r2SCAN run on hexagonal pentatitanium trisilicide (space group P6_3/mcm), oxygen diffusing interstitially, at the highest saddle for diffusion in three dimensions, O next to 2 Si and 3 Ti finished: minimum O-Si distance = 1.74 Å, minimum O-Ti distance = 1.98 Å, d(O–nearest ideal Si site) = 1.24 Å, O hop length = 1.97 Å
r2SCAN run on interstitial O at the (111) twin boundary in MnP-type NiSi, 2.63 solute atoms per nm² finished: minimum O-Si distance = 1.65 Å, minimum O-Ni distance = 2.04 Å, q_Bader(O solute) = -1.68 e, segregation-induced normal expansion of the grain boundary, relative to the undecorated boundary = 0.36 Å